DFT results

When NbCl4 (C2/m) (at 0.5 GPa) is calculated with HSE06@PBE, the calculated smallest direct gap is 1.935 eV.
We ran DFT-PBEsol on NaTaS3 (R3c) and found that its calculated smallest direct gap is 0.810 eV.